At the rev-vdW-DF2 level, the transition state for B penetration into the Si-terminated NiSi₂(111) surface (2.0 B atoms per nm², between the lowest-energy site up to 2.58 Å below the surface and the lowest-energy site 2.58–5.16 Å below it) (remark: the saddle leads to a state with a displaced host atom) shows a largest displacement of a host atom of 0.72 Å and a strain energy of the host lattice of 1.70 eV.
At the rev-vdW-DF2 level, subsurface fluorine occupying an interstitial position in W(100) (1.2 fluorine atoms per nm², in the most stable of the sites lying 2.15 to 4.3 Å under the surface) shows a largest displacement of a host atom of 0.35 Å and a strain energy of the host lattice of 2.60 eV.
According to rev-vdW-DF2, interstitial chlorine just below the silicon-terminated (101̄2) surface of TaSi₂ (1.0 chlorine atoms per nm², in the most stable of the sites lying 2.15 to 4.3 Å under the surface) (remark: metastable, as a structure with a displaced host atom lies over 1 eV lower) has a largest displacement of a host atom of 0.81 Å and a strain energy of the host lattice of 4.29 eV.
At the rev-vdW-DF2 level, the transition state for diffusion of C into the Si-terminated C49-TiSi2(021) surface (axes a < c < b, 1.2 C atoms/nm², between its most stable site on the surface and that up to 2.37 Å deep) (remark: the real surface would probably be partly covered by its own adatoms) shows a largest displacement of a host atom of 0.19 Å and a strain energy of the host lattice of 0.18 eV.